## Ti6Cd2Cu (Fmmm), uniaxial strain ε = +1.5% along [010]
DFT (r2SCAN) results
lattice constant a: 3.940 Å
lattice constant b: 12.13 Å
lattice constant c: 12.95 Å
density: 6.180 g/cm³
mean distance to the nearest neighbour: 2.774 Å
shortest distance from Cu to its first shell of neighbours: 2.755 Å

## ZrTe (P4/nmm)
DFT (r2SCAN) results
lattice constant a: 3.794 Å
lattice constant c: 7.317 Å
density: 6.901 g/cm³
mean distance to the nearest neighbour: 2.956 Å
mean distance from Te to its 6 nearest neighbours: 3.110 Å